crystal & symmetry & method & reflectance at 589 nm [%] & refractive index at 589 nm & extinction coefficient at 589 nm & refractive index at 193 nm & extinction coefficient at 193 nm \\
\hline
Sn$_3$GeTe$_4$ & P2/c, #13 & DFT (PBEsol) & 77.08 & 2.829 & 5.891 & 1.428 & 2.068 \\
Pb$_5$S$_2$SeTe$_2$ & I4mm, #107 & DFT (r2SCAN) & 48.89 & 5.045 & 1.716 & 1.102 & 1.668 \\